Simulation summary

PET-MAD, by classical dynamics predicts that LuCoO3 (space group P21/m, no. 11) (element: O, temperature: 1200, vacancies: 2) has a log₁₀ σ_O (ionic, 1200 K, 2% of O sites vacant, universal-potential MD, value or upper limit) of -0.88 S/cm and an Arrhenius activation energy of oxygen diffusivity with 2% of oxygen sites unoccupied from MD simulations using a foundation potential of 0.28 eV.